Simulation summary

Task: estimate the HSE06 result for vacant O site near the boundary between Al2O3 and GaN(0001) (1.7 Å into amorphous Al2O3 from interface 2 (N face, (000-1), of GaN), site bonded to 3 Al) (remark: one site in one model; the defect moves or rebonds away from this site; a lower structure may be missing; this method missed its lab check; includes rebonding).
Answer: ΔQ (+2/0) 8.4 amu^½ Å

Q: What does rev-vdW-DF2//r2SCAN+rVV10 give for initially bare Ge(100), with buckled dimers (p(2×2)), after adsorbing 6.3 HBr per nm² (1.28 nm² cell) (remark: a rebuilt layer, which a real surface needn't reach; r2SCAN+rVV10 missed its lab check on level shifts)?
A: The change in vacuum level on surface modification, aligned to the potential in the slab interior is 0.96 eV.

Task: estimate the rev-vdW-DF2 result for the reaction MoO(NH)(OH)* → MoO2(NH)* + H* on Mo/N-terminated β-Mo2N(001) (remark: this method missed its lab check; the program warned about an electronic state).
Answer: activation energy (Ea) relative to the adsorbed reactant state 0.82 eV

Q: What does r2SCAN give for the tantalum–copper interface formed by joining the bcc Ta(110) and fcc Cu(111) surfaces (energetically preferred of 3 small samples, layers given bottom to top with 10 and 14 surface cells, strained no more than 1.6%, upper close-packed rows at 9° to the lower, approx. 50% of atoms randomly exchanged between the two atomic layers at the interface) (remark: the mixing is imposed, and needn't be stable)?
A: The net Bader charge of the lower Ta normalized to interface area is 8.3 e/nm² and the Q_Bader/A of the upper Cu is -8.3 e/nm².

Task: estimate the r2SCAN result for an O atom (bonded to 1 In and 3 Zn; 3.02 Å from the defect) at an O vacancy holding one H (charge +1; as H on metal; the missing O was bonded to 2 In and 2 Zn; nearest metals Zn at 1.9 Å, In at 2.1 Å, In at 2.5 Å, Zn at 3.0 Å and Ga at 3.4 Å) in a-In–Ga–Zn–O with cation ratio In:Ga:Zn = 1:1:2 (remark: not checked against measurements; a learned potential made the glass; without the cell's charged background, about 0.2 eV higher per unit of positive charge; with the core hole its sign may differ).
Answer: O 1s binding energy shift in the initial-state approximation, relative to the O mean in the pristine film 0.44 eV and defect-induced initial-state shift in the O 1s binding energy of the same atom 0.02 eV

Q: What does r2SCAN+rVV10 give for a surface Ni atom (bonded to 4 Si, and to Ge of the adsorbate; 0.1 Å above the adsorbate-free surface's top heavy atom) beside reacted GeCl4 (split into Cl3Ge (on Ni and Si) and Cl (on Si)) on clean NiSi(010) surface (indexed in Pnma with b as the shortest axis) (surface concentration Γ = 0.89 nm⁻²) (remark: the thin slab distorts; the surface is metastable, as it has a lower form; other products may be lower)?
A: The shortest Ni–Si bond is 2.27 angstrom, the longest Ni–Si bond is 2.40 angstrom and the Ni–Ge bond length to the adsorbate is 2.27 angstrom.

Task: estimate the r2SCAN-D4/SMD//B3LYP-D4 with no outer waters result for the aqueous conversion of [BiCl2(OH)(H2O)2] (distorted square pyramidal, singlet) to [BiCl2(OH)(H2O)] (seesaw, singlet) (reaction balanced with liquid water) (remark: not checked against measurements).
Answer: standard ΔG at 25 °C -2.8 kJ/mol

Task: estimate the scalar-relativistic LDA result for the isolated neutral Cr–Co diatomic system (head-on impact, CM-frame energies, lowest electronic state obtained) (remark: not checked against measurements).
Answer: minimum interatomic separation R_min in a collision at 1000 eV 0.511 angstrom and minimum interatomic separation R_min in a collision at 3000 eV 0.3541 angstrom

Q: What does rev-vdW-DF2//r2SCAN+rVV10 give for BrF3 adsorbed on the hydroxylated α-Al2O3 (0001) surface (15.3 bridging OH nm⁻²) (adsorbed as the whole molecule, 0.73 per square nanometre) (remark: not checked against measurements)?
A: The adsorption energy E_ads (negative = exothermic) is -1.53 eV.

Task: estimate the harmonic transition-state theory on RPBE//rev-vdW-DF2 result for the elementary step HCOOH* + * → CHOH* + O* on Ir(211).
Answer: base-10 logarithm of the forward reaction rate constant in s⁻¹ at 200 °C 2.7, base-10 logarithm of the forward reaction rate constant in s⁻¹ at 300 °C 4.3, base-10 logarithm of the forward reaction rate constant in s⁻¹ at 400 °C 5.4, log10 of the site-normalized backward rate constant in s⁻¹ at unit coverages, 300 °C 0.2 and log₁₀ of the surface reaction probability per collision from the gas phase at 300 °C -8.4

Q: What does r2SCAN+SOC + Boltzmann transport with a constant mean free path give for ZrCuGe in Pnma (r2SCAN structure, axes b < a < c) (remark: not checked against measurements)?
A: The orbital magnetoresistance with the field perpendicular to the current (three-axis average, field × mean free path = 100 T nm) is 2.4 %, the orbital magnetoresistance with the field perpendicular to the current (three-axis average, field × mean free path = 1000 T nm) is 53 %, the orbital contribution to the longitudinal magnetoresistance at Bλ = 100 T nm, averaged over x, y and z is 0.97 % and the orbital contribution to the longitudinal magnetoresistance at Bλ = 1000 T nm, averaged over x, y and z is 21 %.

Q: What does ωB97M-V//r2SCAN+rVV10 give for SiH2 on hydroxylated α-cristobalite SiO2(101) with 4.9 Q3 silanols per nm² (adsorbed as the whole molecule, 0.61 per square nanometre) (remark: the same calculation in r2SCAN+rVV10 missed its lab check; at best metastable, as a reacted form is lower in r2SCAN+rVV10)?
A: The adsorption energy E_ads (negative = exothermic) is -1.06 eV.